Simulation summary

1. PdSiS3 (No. 12): LDA electron effective mass 0.49 m_0
2. Sr4CaS5 (I4/mmm): optB88-vdW (remark: doubtful) electron effective mass 0.44 m_0
3. Sr3CaZn4O8 (No. 6): r²SCAN electron effective mass 0.34 m_0
4. NbSe2Cl2 (No. 2): TASK (remark: doubtful) electron effective mass 1.52 m_0
5. BaSeP2O8 (No. 12): r²SCAN (remark: doubtful) electron effective mass 1.03 m_0
6. AgGaP2Se6 (No. 5): mTASK electron effective mass 0.38 m_0
7. Tl2SnF2Br3Cl (No. 8): r2SCAN+rVV10 electron effective mass 0.66 m_0
8. Mo3SeS3Te2 (No. 8): rVV10 (remark: doubtful) electron effective mass 0.68 m_0
9. Be2Ge2PAs3 (No. 5): LDA electron effective mass 0.30 m_0
10. Mg2Cd2Zn4Te5Se3 (No. 6): PBEsol electron effective mass 0.10 m_0
11. Ti4N4SO (No. 8): PBEsol electron effective mass 1.03 m_0
12. MgCdZn2Se3S (Cm): PBEsol electron effective mass 0.11 m_0